Simulation summary

| Crystal | Space group | System | Functional | Result |
|---|---|---|---|---|
| V2SnBaO8 | C2/m, No. 12 | - | r2SCAN | electron effective mass m* 3.06 m0 |
| GaLaTeO6 | P312, No. 149 | start: r²SCAN | GW (G₀W₀@r2SCAN) | calculated band gap Eg 6.0 eV |
| PaMg2N3 | C2/m, No. 12 | - | r2SCAN | ΔHf -1.4 eV atom⁻¹ |
| Tl3RbI4 | Pm-3m, No. 221 | - | Pollmann-Büttner model on r2SCAN+rVV10, with the ions' screening | binding energy of the direct exciton including lattice screening 0.0499 eV; direct exciton radius including ionic screening 15.9 Å |
| PbSb2O6 | P-31m | start: r²SCAN | G₀W₀@r2SCAN | minimum direct band gap Eg (G0W0 on r2SCAN) 4.45 eV; offset of the smallest direct gap above the band gap in G0W0 starting from r2SCAN 0.46 eV |
| BiCaH | P4/nmm, No. 129 | - | r2SCAN | magnetic moment 0.0 μB per atom |
| PdCs2Cl4F | I4/mmm, No. 139 | - | r2SCAN | magnetic moment 0.0 μB per atom |
| AgCsTe | P213, No. 198 | - | r2SCAN+rVV10 | magnetic moment 0.0 μB per atom |
| BaH5B | P63mc, No. 186 | - | r2SCAN | e33,max 0.63 C/m²; maximum longitudinal piezoelectric strain coefficient 38.6 pC/N; maximum longitudinal piezoelectric voltage coefficient 370.2 mV m/N; maximum shear-mode piezoelectric charge coefficient 36.5 pC/N; piezoelectric d coefficient for hydrostatic loading 19.5 pC/N; maximum thickness-extensional electromechanical coupling k_t² 15.6 % |
| Ca2BeSi3N6 | P1 | - | PBE | ΔHf -1.2 eV atom⁻¹ |
| Li2GeO3 | C2/c, No. 15 | - | PBE0 | ΔHf -2.0 eV atom⁻¹ |
| AuICl2 | P3121 | - | r2SCAN+D4 | magnetic moment 0.0 μB per atom |
| double perovskite CrFeLa2O6 | R-3, No. 148 | - | r2SCAN+U | smallest energy separation to the next band among states near the valence band maximum 0.03 eV; minimum eigenvalue of the hole effective-mass tensor 3.78 m0; largest principal effective mass of holes 4.89 m0; separation ΔE between the top valence band and the next lower band at the hole band edge 0.16 eV |
| AgCsO2 | Cmcm, No. 63 | - | r2SCAN+rVV10 with independent particles and HSE06's gap, at long wavelengths | IPA birefringence Δn(0) in the static limit 0.573; n(0) (IPA) 1.98 |
| CaLiN | P42/mmc, No. 131 | - | r2SCAN | electron DOS mass 0.31 m0; electron effective mass in the lightest direction 0.24 m0; electron effective mass in the heaviest direction 0.37 m0; energy separation to the next conduction band at the CBM 1.27 eV; hole density-of-states effective mass 0.95 m0; minimum eigenvalue of the hole effective-mass tensor 0.88 m0 |
| PdAgRb2Cl5 | P4/mmm, No. 123 | - | a calculation of effective masses (r2SCAN on HSE06's structure, without spin-orbit coupling) | r2SCAN DOS effective mass of the heavier carrier (electron or hole) 1.47 m0 |